EuCr2As2 (I4/mmm) was studied in r2SCAN, where its crystal density equals 6.75 g/cm³, its energy relative to the most stable decomposition products equals -2 meV per atom, its cohesive energy equals 3.70 eV atom⁻¹ and its DOS(E_F) equals 0.69 per eV per atom.